DFT (r2SCAN) run on amorphous In-Ga-Zn oxide (In:Ga:Zn = 1:4:1), Ga atom (with a share of the trapped electrons; neighbours O at 1.96, 2.01 and 2.03 Å; nearest metal Ga at 3.11 Å; 1.55 Å from the defect) at an O vacancy (charge 0; the missing O was bonded to 1 In and 3 Ga; nearest metals Ga at 1.5 Å, Ga at 2.0 Å, Ga at 2.4 Å, In at 2.5 Å and Ga at 3.2 Å) (remark: a learned potential made the glass) finished: number of s electrons gained within the atom's sphere on introducing the defect = 0.20